C9H16B9NO (space group P-1) was studied in r²SCAN+rVV10, where its C 2p PDOS per atom integrated over occupied states equals 2.8, its occupied C 2p band centre relative to the VBM equals -4.68 eV, its H 1s PDOS per atom integrated over occupied states equals 0.8, its occupied H 1s band centre relative to the VBM equals -4.58 eV, its B 2p PDOS per atom integrated over occupied states equals 2.1 and its occupied B 2p band centre relative to the VBM equals -3.57 eV.